Computed values

Bi2FePd3O8 (space group P-1, #2), for T = 300 K
functional: r2SCAN+U
cubic forces at classical thermal displacements percent of harmonic: 15
four phonon percent of heat carrying phonons scattering: 7
tunnelling percent of conductivity: 6

ordered GeTe0.5Se0.5 (space group R-3m, #166)
functional: r2SCAN
remark: has imaginary modes; may be too low, without LO-TO splitting
highest phonon frequency: 189 cm-1

TaNSe (space group R-3m, #166)
functional: r2SCAN+rVV10
remark: without LO-TO splitting
highest zone-center phonon frequency: 609 cm-1

RuBe2 (space group P6_3/mmc, #194)
functional: r2SCAN
highest mode slope: 5.0 cm-1/GPa
highest mode Gruneisen parameter: 1.29
bulk modulus: 208 GPa